Computed values

According to LDA, the (110) Al1 Co1 Cu1 surface (space group F-43m) (7.7 Å thin film) has a DOS within ~0.2 eV of EF of 0.950 states/eV per atom, a spin polarization near the Fermi level of -64.76 % and a largest local spin magnetic moment μ_spin of 1.562 μ_B.